Computed values

Ca$_{Ga}$-Sc$_{Ga}$ in alpha-GaN (charge -1, atom: N with 2 Ga at 1.89 Å, 1 Sc at 2.00 Å and 1 Ca at 2.23 Å, 2.0 Å from the defect) was studied in DFT-r2SCAN, where its Bader charge of N (ground state) equals -1.70 e and its change in the Bader charge of N (from the perfect crystal) equals -0.09 e.
Within r²SCAN on r²SCAN+rVV10 geometries, an N atom (bonded to 2 C and Ta, and to Zr of the surface; one of 2 alike) of intact adsorbed Ta(NMe2)5 on clean m-ZrO$_2$($\bar{1}$11) (coverage 0.75 × 10¹⁴ cm⁻²) (remark: partly dissociated, with a bond stretched by over 18%) is found to have a Bader charge of N (ground state) of -1.26 e, a Bader charge of N (with the core hole, counting its charge) of -1.19 e, an adsorbate's gain of Bader electrons with the core hole (which overstates the charge transfer) of 0.20 and a range of the initial-state N 1s shifts over the like atoms (highest less lowest) of 0.17 eV.
An N atom (bonded to 2 C and Zr, and to Si of the surface; one of 3 alike) of intact adsorbed ZrCp(NMe2)3 on bare β-Si$_3$N$_4$ (0001) surface (coverage 0.67 × 10¹⁴ cm⁻²) was studied in r²SCAN on r²SCAN+rVV10 geometries (remark: the surface is metastable, as it has a lower form; partly dissociated, with a bond stretched by over 18%), where its Bader charge of N (ground state) equals -1.51 e, its Bader charge of N (with the core hole, counting its charge) equals -1.32 e, its adsorbate's gain of Bader electrons with the core hole (which overstates the charge transfer) equals 0.23 and its range of the initial-state N 1s shifts over the like atoms (highest less lowest) equals 0.13 eV.
Within r²SCAN on r²SCAN+rVV10 geometries, an N atom (in a molecule with no bond to the surface; bonded to 2 C and Hf; one of 3 alike) of intact adsorbed HfCp(NMe2)3 on Ru(0001), with a full layer of H in fcc hollows (coverage 0.99 per nm²) (remark: at best metastable, as a reacted form is lower) is found to have a Bader charge of N (ground state) of -1.28 e, a Bader charge of N (with the core hole, counting its charge) of -1.19 e, an adsorbate's gain of Bader electrons with the core hole (which overstates the charge transfer) of 0.30 and a range of the initial-state N 1s shifts over the like atoms (highest less lowest) of 0.27 eV.